Simulation summary

* Nb$_{2}$CoTa$_{5}$ (Imm2): MACE-MPA-0 (machine-learned potential) formation energy -0.02 eV/atom